DFT results

diamond cubic silicon [Fd-3m], substitutional silver, charge 0, spin 1/2, about Cs symmetry, nucleus: Si with 4 Si at 2.35 to 2.37 Å, 2.35 Å from the atom with the most spin, mean of 2 alike / PBEsol on HSE06 geometries (remark: not the lowest state that a search found; not HSE06's ground state; may be spin-contaminated; sensitive to the k-mesh) / net spin on the atom (in its Voronoi cell): -0.008 electrons